First-principles data

HgZn2Sn3P6 (space group P-4m2, #115), under biaxial strain of +3% in the (001) plane
functional: PET-OMat-S (machine-learned potential)
volume: 24.9 Å³/atom

ordered NiGe0.25Si0.75 (space group Pm, #6)
functional: DFT-LDA
density of states within about 0.2 eV of the Fermi level: 0.262 states/eV per atom

Mg2SnGeO6 (space group R3), +2% biaxial strain in the (11-20) plane, other dimensions held
functional: GGA-PBE
energy relative to the unstrained cell: 9.132 meV/atom
mean in-plane stress, positive in tension: 6.969 GPa

RuNiSn8 (space group I-4c2, #120)
functional: rev-vdW-DF2
energy of formation: -0.13 eV/atom

rock-salt ScN (space group Fm-3m), +2.4% biaxial strain in the (001) plane
functional: SCAN
energy relative to the unstrained cell: 14.90 meV/atom
mean in-plane stress, positive in tension: 9.696 GPa

body-centered cubic cobalt
functional: DFT-LDA
density: 9.594 g/cm³
mean distance to the nearest neighbour: 2.366 Å
lattice constant a: 2.732 Å
mean distance from the Co site to its 8 nearest neighbours: 2.366 Å
expt.: a = 2.827 Å (bcc); Co (α, hexagonal, P63/mmc): density 8.9 g/cm³

Mn3AsC (space group Pm-3m, #221)
functional: DFT-LDA
remark: not the ground state
density of states within about 0.2 eV of the Fermi level: 0.990 states/eV per atom
spin polarisation near the Fermi level: 32.82 %
largest spin moment on one atom: 1.297 μB

LaNiSi (space group I4_1md, #109), under biaxial strain of -1% in the (001) plane
functional: MACE-MPA-0 (machine-learned potential)
energy relative to the unstrained cell: 1.224 meV/atom
mean in-plane stress, positive in tension: -0.953 GPa

TiWTe8 (space group P422), -2.4% biaxial strain in the (001) plane
functional: GGA-PBEsol
strain normal to the (001) plane: 0.668 %

titanium orthosilicate (TiSiO4) (space group Cmmm, #65), with the lattice vectors of SnSiO4
functional: GGA-PBEsol
lowest optical phonon at the zone centre (negative if imaginary): -136.7 cm⁻¹

ordered ZnSe0.5Te0.5 (space group P3m1, #156)
functional: GGA-PBEsol
mean electron mass: 0.09 m_e

Zr2SSe3 (space group P-3m1)
functional: PBE+D3(BJ)
remark: doubtful: the gap is so narrow that the bands may be crossed or inverted
theoretical smallest direct gap: 0.866 eV